Task: estimate the PET-OMat-S (machine-learned potential) result for Sr2Co3Sb4 (space group P-4m2).
Answer: isotropic shear modulus μ (Hill approximation) 34.54 GPa, E_Hill 87.18 GPa, elastic modulus C11 121.1 GPa, elastic modulus C12 36.39 GPa, elastic modulus C13 39.44 GPa and elastic modulus C33 83.57 GPa

Task: estimate the PET-OMat-S (machine-learned potential) result for SnFeLaPbO6 (space group Pc, monoclinic) (remark: not the ground state).
Answer: isotropic shear modulus μ (Hill approximation) 62.96 GPa, E_Hill 165.4 GPa, Poisson's ratio (Voigt–Reuss–Hill average) 0.313, longitudinal wave speed c_L in a polycrystal 5.491 km/s, v_t (polycrystal) 2.863 km/s and Θ_D (elastic) 402.2 K

Q: What does r2SCAN+D3(BJ) give for NO2 (space group P-1, triclinic) (at a pressure of 4.5 GPa)?
A: The isotropic shear modulus μ (Hill approximation) is 13.02 GPa, the E_Hill is 35.18 GPa and the Poisson's ratio (Voigt–Reuss–Hill average) is 0.351.

Q: What does DFT-PBEsol give for ScOF (space group R-3m, rhombohedral)?
A: The isotropic shear modulus μ (Hill approximation) is 64.96 GPa, the E_Hill is 171.2 GPa, the elastic modulus C11 is 266.2 GPa, the elastic modulus C12 is 116.4 GPa and the elastic modulus C13 is 124.2 GPa.

Task: estimate the PET-OMat-S (machine-learned potential) result for PtAuBi2 (space group P-3m1).
Answer: isotropic shear modulus μ (Hill approximation) 21.43 GPa, E_Hill 59.05 GPa, elastic modulus C11 107.3 GPa, elastic modulus C12 70.83 GPa, elastic modulus C13 58.42 GPa and elastic modulus C33 134.2 GPa

Task: estimate the MACE-MPA-0 (machine-learned potential) result for In2CuAgS4 (space group P1, triclinic).
Answer: isotropic shear modulus μ (Hill approximation) 16.89 GPa, E_Hill 45.86 GPa, ω_max(Γ) of the simulation cell 311.5 cm⁻¹, energy relative to the I-42m ordering 28.05 meV/atom, Poisson's ratio (Voigt–Reuss–Hill average) 0.357 and longitudinal wave speed c_L in a polycrystal 4.038 km/s

Q: What does MACE-MPA-0 (machine-learned potential) give for NbMnGa (space group I4mm)?
A: The isotropic shear modulus μ (Hill approximation) is 45.61 GPa, the E_Hill is 122.9 GPa, the elastic modulus C11 is 182.2 GPa, the elastic modulus C12 is 124.4 GPa, the elastic modulus C13 is 118.0 GPa and the elastic modulus C33 is 140.9 GPa.

Q: What does PET-OMAD-S (machine-learned potential) give for Zn3Hg2MgS6 (space group Cm, monoclinic)?
A: The isotropic shear modulus μ (Hill approximation) is 21.53 GPa, the E_Hill is 58.15 GPa, the Poisson's ratio (Voigt–Reuss–Hill average) is 0.351, the longitudinal wave speed c_L in a polycrystal is 4.240 km/s, the v_t (polycrystal) is 2.033 km/s and the Θ_D (elastic) is 244.3 K.